Q: What does HSE06+D3 give for Hf2ZrS3Se3 in P3m1 (at 0.5 GPa)?
A: The lattice parameter a is 3.680 Å, the lattice constant c is 18.24 Å, the crystal density is 6.066 g/cm³, the average nearest-neighbor distance ⟨dNN⟩ is 2.593 Å, the d_min(Hf–first shell) is 2.545 Å and the maximum distance from Hf to its first-shell neighbors is 2.646 Å.

Q: What does PET-OMAD-S (machine-learned potential) give for LiCdSeCl in R3m, no. 160 (remark: without LO-TO splitting)?
A: The ω_max(Γ) is 303 1/cm.